Computed values

CCSD(T)//ωB97X-D3(BJ) gives gaseous MgCl(OtBu) (name: (tert-butoxo)chloromagnesium) (remark: not checked against measurements) a vertical ionization energy of 9.72 eV, an adiabatic ionization energy of 9.19 eV, a vertical electron affinity of 0.23 eV, an adiabatic electron affinity of 0.75 eV and an anion vertical detachment energy of 1.65 eV.
DFT-PBEsol gives elemental iron (#229) ((123)[111̄] shear loading, all other σij = 0) a strain normal to the plane (at 1.4% shear strain) of -0.1 %, a strain normal to the plane (at 3.5% shear strain) of -0.2 %, a strain normal to the plane (at 7% shear strain) of -0.2 %, a strain normal to the plane (at 10.5% shear strain) of 0.2 %, a strain normal to the plane (at 14% shear strain) of 1.0 % and a strain normal to the plane (at 17.5% shear strain) of 1.7 %.
r²SCAN+rVV10 gives the reaction Ga(CH3)2* + H* → GaCH3* + CH4(g) (elimination from an adsorbed fragment; the group's CH3 leaves with the other site's H, and its Ga atom bonds to that site) at neighbouring atoms of two dimers in one row (Si-Ga(CH3)2 and Si-H) on otherwise H-terminated Si(001)-(2×1) (slab area 2.36 nm² per cell) (remark: its k-points omit Γ, so the gap may be too wide) a highest occupied level of the slab (before the step, relative to vacuum) of -5.24 eV, a lowest unoccupied level of the slab (before the step, relative to vacuum) of -3.26 eV and a highest occupied level of the slab (after the step, with any gaseous product gone, relative to vacuum) of -5.24 eV.
HSE06 on r²SCAN geometries gives an O atom (bonded to 2 Ga and 2 Zn; 3.23 Å from the defect) at interstitial H (charge -1; as H on metal; nearest metals Zn at 1.6 Å, Zn at 2.2 Å, Zn at 2.4 Å, Zn at 2.8 Å and Ga at 2.8 Å) in gallium zinc oxide (amorphous, 1 Ga per 1 Zn) (remark: such values missed their lab check; a learned potential made the glass; usually not the lowest form at this charge; includes a lasting rearrangement of the glass) a quadrupole coupling C_Q of ¹⁷O of -2.07 MHz.
PBE0-D3(BJ)//ωB97X-D3(BJ) gives the gas-phase dissociation ScEt2(OH) → ScEt(OH) + C2H5 (remark: not checked against measurements) a bond dissociation energy at 0 K of 2.69 eV.
DFT-PBEsol predicts that an isolated Nb adatom at the A step of stepped Ag(111) (square microfacet) (remark: the same calculation in r2SCAN+rVV10 missed its lab check on barriers; the adatom is metastable, as it's lower once it enters or rearranges the surface) has a hopping barrier on the upper terrace of 0.036 eV, a hopping barrier along the step's foot of 0.401 eV, a barrier for descending the step by a hop, from its upper edge of 0.802 eV, a Ehrlich-Schwoebel barrier by a hop (descent saddle less terrace saddle) of 0.811 eV, a barrier for descending the step by exchange, from its upper edge of 0.075 eV and a Ehrlich-Schwoebel barrier by exchange (descent saddle less terrace saddle) of 0.084 eV.
r²SCAN+rVV10 predicts that a free-standing (001) film of 6 cation layers cut from polar orthorhombic (Pca21) ZrO2 (polar axis c, with 2 × (O replaced by NH) on each face per 27 Å² cell, faces named by its polarization as cut) (remark: not checked against measurements; the film left that phase as it relaxed, and what it became depends on the search) has a change from the bulk in the spacing between cation layers 1 and 2 (counted from the polarization's positive face) of -0.6 %, a change from the bulk in the spacing between cation layers 2 and 3 (counted from the polarization's positive face) of 3.9 %, a change from the bulk in the spacing between cation layers 3 and 4 (counted from the polarization's positive face) of 3.7 %, a change from the bulk in the spacing between cation layers 4 and 5 (counted from the polarization's positive face) of 3.8 % and a change from the bulk in the spacing between cation layers 5 and 6 (counted from the polarization's positive face) of -0.7 %.
r²SCAN+rVV10 gives FE Hf₀.₅Zr₀.₅O₂(111) (Pca2_1) between (111)-oriented platinum plates with no voltage across them (6 cation planes thick, ordered alloy, fcc Pt strained to fit the film, abrupt single-domain model, polarization counted from cubic fluorite, polarized from bottom to top, with one O vacancy just under cation plane 6 from the bottom (by its place in the cubic fluorite), on a site that is threefold in the bulk, one per 45 Å², neutral cell, planes counted from the interface that the polarization points away from) (remark: not checked against measurements; an electrode reconstructed; the vacancy moved to another sort of site, and these values are for that one) a density of states at the Fermi level in cation plane 1 of 0.033 per eV per cation, a density of states at the Fermi level in cation plane 2 of 0.0021 per eV per cation, a density of states at the Fermi level in cation plane 3 of 0.00012 per eV per cation, a density of states at the Fermi level in cation plane 4 of 0.00015 per eV per cation, a density of states at the Fermi level in cation plane 5 of 0.0029 per eV per cation and a density of states at the Fermi level in cation plane 6 of 0.054 per eV per cation.
r²SCAN+rVV10//rev-vdW-DF2 predicts that the reaction Mo(C6H6)2(g) + Si2H6(g) → MoSi2(s) + C6H6(g) + 3 C2H2(g) + 3 H2(g) (remark: this method missed its lab check, putting depositions too far uphill) has an electronic reaction energy of 4.04 eV, a reaction free energy with each gas at 1 bar (200 °C) of 0.31 eV, a reaction free energy with each gas at 1 bar (300 °C) of -0.39 eV and a reaction free energy with each gas at 1 bar (400 °C) of -1.10 eV.
r²SCAN ΔSCF on r²SCAN+rVV10 geometries gives a C atom (in C2H7NSi; bonded to 3 H and N; one of 2 alike) of the adsorbed product of the step O-H* + O-SiH(NMe2)2* → (O)2SiH(NMe2)* + HNMe2 (earlier: SiH(NMe2)3 binds at O-H and loses NMe2 as HNMe2) on hydroxylated α-Al2O3(0001), with 15.3 bridging OH per nm² (coverage 0.73 per nm²) (remark: not checked against measurements; the product may have lower forms) a core-level C 1s binding-energy shift (relative to C bonded to 3 H and N in gaseous SiH(NMe2)3) of -1.37 eV, an initial-state part of the C 1s shift (relative to C bonded to 3 H and N in gaseous SiH(NMe2)3) of -0.61 eV and a final-state (screening) part of the C 1s shift (relative to C bonded to 3 H and N in gaseous SiH(NMe2)3) of -0.76 eV.
LAK on r²SCAN geometries gives an In atom (neighbours O at 2.15, 2.24, 2.25, 2.26 and 2.33 Å; H at 1.77 Å; nearest metal Ga at 3.29 Å; 1.77 Å from the defect) at interstitial H (charge -1; as H on metal; nearest metals In at 1.8 Å, Ga at 2.3 Å, Ga at 2.5 Å, In at 3.0 Å and In at 3.1 Å) in indium gallium oxide (amorphous, 1 In per 2 Ga) (remark: such values missed their lab check, which had only other elements; a learned potential made the glass; usually not the lowest form at this charge; the sign means little, as η is near 1) a quadrupole coupling C_Q of ¹¹⁵In of 262 MHz and a field-gradient asymmetry η of 0.96.
HSE06//r²SCAN+rVV10 predicts that the reaction H(surface) + 1/2 Cl2(g) → Cl(surface) + 1/2 H2(g) on 4H-SiC(0001̄) with a full H monolayer on the surface C atoms, after 9.2 nm⁻² of the H have been replaced by Cl (0.98 nm^2 surface supercell) (remark: r2SCAN+rVV10 missed its lab check on metals; a rebuilt layer, which a real surface needn't reach; on the hexagonally stacked one of this polytype's two terraces) has a mean reaction energy (from zero up to this coverage) of 0.26 eV.
DFT (r2SCAN) predicts that the O-Hf pair (Oᵢ–Hf(In)) in cubic diindium trioxide (charge -1, C1 symmetry, local vibrational mode: the 5th highest of 5, mostly of atoms other than the defect's O) (remark: may lie within the host's longitudinal optical band) has a share of the mode's kinetic energy (on an O 2.58 Å from the defect's O) of 0.18, a share of the mode's kinetic energy (on an O 2.64 Å from the defect's O) of 0.13, a share of the mode's kinetic energy (on an O 2.66 Å from the defect's O) of 0.08 and a share of the mode's kinetic energy (on the defect's O) of 0.05.
optB88-vdW//rev-vdW-DF2 gives the reaction of adsorbed Al(CH₃)₂ with adsorbed WCl₆ to form adsorbed Al(CH₃)₂Cl and WCl₅ on W(110) (remark: the same calculation in rev-vdW-DF2 missed its lab check; no saddle was found on the path; further bonds break past the saddle; the top lies below the separated reactants or products) an energy of the proposed path's top above the separately adsorbed reactants of -0.09 eV.
BEEF-vdW on rev-vdW-DF2 geometries predicts that an ordered monolayer of the silanetriol C4H12O3Si (O-H* + R-Si(OH)3 → O-Si(OH)2R* + H2O, R = butyl) on hydroxylated rutile SnO2(110), with 4.7 terminal OH and 4.7 bridging OH per nm² (remark: not checked against measurements; sensitive to the slab's thickness; the silanes aren't cross-linked; a small difference, which magnifies errors; at one density or more, includes a rearrangement of the surface) has a reaction energy per added molecule (on going from 3.11 to 4.66 per nm², negative if favourable) of 0.7 eV.
r²SCAN+rVV10 predicts that Hf(NMe2)4 adsorbed on Ge(100)-(2×1), with one SH and one H on each dimer, and every SH on the same side of the row (molecularly adsorbed at 0.78 per nm²) (remark: at best metastable, as a reacted form is lower in r2SCAN+rVV10) has a shortest nonbonded distance from adsorbate H to surface Ge of 2.99 Å and a largest change in Hf-N bond length on adsorption of 0.016 Å.